Task: estimate the TASK result for oxygen vacancy near the a-Al₂O₃/a-InGaZnO₄ interface (0.4 Å into the amorphous Al2O3 from interface 2) (remark: one site in one model; a metastable level in HSE06; includes a wider rearrangement of the stack; the same calculation in HSE06 missed its lab check).
Answer: +1/0 trap level above the valence band edge of amorphous InGaZnO₄ 1.47 eV

Task: estimate the hybrid DFT (HSE06) result for N on O's site near the interface of amorphous SiO2 on amorphous InGaZnO4 (1.3 Å into the amorphous InGaZnO4 from interface 1, at a site bonded to 1 Ga + 2 In) (remark: one site in one model; one charge is only metastable; the glass itself may hold the carrier; includes a wider rearrangement of the stack; not converged with the cell's size; an unsure charge correction; this method missed its lab check).
Answer: +4/+3 trap level above the valence band edge of amorphous InGaZnO₄ 2.68 eV, (+4/+3) charge transition level below the CBM of amorphous InGaZnO₄ -0.06 eV, +4/+3 trap level above the valence band edge of amorphous SiO₂ 3.06 eV and (+4/+3) charge transition level below the CBM of amorphous SiO₂ 4.41 eV